Simulation summary

Within r2SCAN, monoclinic ThN2 [C2/c] is found to have an energy of formation of -1.29 eV/atom.

Within G0W0 with the Wannier-Mott model (from r²SCAN), BaSe [Cmcm] (remark: with the Wannier-Mott model standing in for that equation) is found to have a calculated optical gap by G0W0 and the Bethe-Salpeter equation of 3.07 eV. When BaSe (Fm-3m) is measured, the band gap is 3.7 eV.

Within r2SCAN, tetragonal Sc3PtC [P4/mmm] is found to have a volume of 16.9 Å³/atom.

Within HSE06, InAl3Te6 [P1] is found to have an energy of formation of -0.53 eV/atom.

V2F5 [C2] was studied in r²SCAN+U+rVV10, where its volume equals 11.9 Å³/atom.

orthorhombic PbNiO3 [Pnma] was studied in r²SCAN+rVV10, where its energy of formation equals -1.14 eV/atom.

tetragonal Hf3TiRe2Ni2 [P-4m2] was studied in r2SCAN, where its net moment equals 0.14 μB/atom.

Within r²SCAN+rVV10, triclinic SrCu2Cl6 [P-1] is found to have a net moment of 0.00 μB/atom.

Within r²SCAN+rVV10, cubic Cs2TlAgCl6 is found to have a volume of 29.0 Å³/atom.

rhombohedral CsRbCo2O5 [R3] was studied in r2SCAN, where its volume equals 21.2 Å³/atom.

Within HSE06, hexagonal LuCuO2 [P6_3/mmc] is found to have a calculated band gap of 3.91 eV.

Within r²SCAN+rVV10, Rb2CuF4 [P21/c] is found to have a calculated band gap of 2.52 eV.